DFT results

Crystal  Symmetry  Functional  C33 [GPa]  C44 [GPa]  Unscreened plasma energy averaged over polarisation directions [eV]  Bare in-plane plasma frequency ωp,ab [eV]  ωp ∥ c [eV]  ρ0λ averaged over transport directions [10⁻¹⁶ Ω m²]
hexagonal AlRh  P6₃/mmc  GGA-PBEsol  361.5  61.47  6.634  5.940  7.841  7.447